Compound & Symmetry & Method & Result \\
\hline
Hf3TlS6 & P-3m1 & DFT-r2SCAN & r2SCAN plasma frequency 2.37 eV; ρ(300 K) for 8 nm × 8 nm wire from r2SCAN 124.7 μΩ cm; r2SCAN electron-phonon resistivity at 77 K in the Ziman approximation 33.47 μΩ cm; τ_Drude (300 K, r2SCAN) 5.6 fs; r2SCAN phonon-limited TCR at 300 K 0.348 % per K; ratio of the resistivity along the least conductive direction to that along the most conductive 194.56 \\
Mo3W13 & Amm2 & DFT-r2SCAN & r2SCAN plasma frequency 6.96 eV; ρ(300 K) for 8 nm × 8 nm wire from r2SCAN 18.5 μΩ cm; phonon-limited electrical resistivity at 77 K from the Ziman formula 0.80 μΩ cm; τ_Drude (300 K, r2SCAN) 15.8 fs; r2SCAN phonon-limited TCR at 300 K 0.372 % per K; r2SCAN electrical resistivity anisotropy ratio (max/min) 1.01 \\
HgTi5B8 & Pmmm & DFT-r2SCAN & r2SCAN plasma frequency 2.56 eV; ρ(300 K) for 8 nm × 8 nm wire from r2SCAN 42.7 μΩ cm; r2SCAN electron-phonon resistivity at 77 K in the Ziman approximation 1.67 μΩ cm; τ_Drude (300 K, r2SCAN) 29.8 fs; r2SCAN phonon-limited TCR at 300 K 0.487 % per K; r2SCAN electrical resistivity anisotropy ratio (max/min) 2.14 \\
CaMgZn4Al4Ge4 & P3m1 & DFT-r2SCAN & r2SCAN plasma frequency 3.34 eV; ρ(300 K) for 8 nm × 8 nm wire from r2SCAN 33.5 μΩ cm; r2SCAN electron-phonon resistivity at 77 K in the Ziman approximation 3.83 μΩ cm; τ_Drude (300 K, r2SCAN) 20.2 fs; r2SCAN phonon-limited TCR at 300 K 0.359 % per K; ratio of the resistivity along the least conductive direction to that along the most conductive 91.60 \\